Simulation summary

1. monoclinic HfO2 [P21/c], interstitial C, charge -1, spin 1/2, about C1 symmetry, nucleus: O with 4 Hf at 2.15 to 2.27 Å, 2.68 Å from the atom with the most spin: DFT-HSE06 (remark: this charge is never the stable one) principal component of A(¹⁷O) with the smallest absolute value -20.4 MHz, principal component of A(¹⁷O) with the second-largest magnitude -20.4 MHz, ¹⁷O principal hyperfine coupling constant (largest in magnitude) -41.1 MHz, core-polarisation term of the isotropic ¹⁷O HFCC 5.26 MHz
2. 4H-SiC(0001) surface with each topmost Si atom terminated by one H atom, etch step (*C)SiH3 + H(g) → *C• + SiH4(g) (H• breaking the last Si-C back bond, from the Si side; once the site has reacted with 2 H2), supercell cross-section 0.98 nm²: HSE06-D3(BJ)//r2SCAN+rVV10 with a ωB97M-V cluster correction (remark: not checked against measurements; on the hexagonally stacked one of this polytype's two terraces) initial-state adsorption energy Ead (negative for binding) 0.05 eV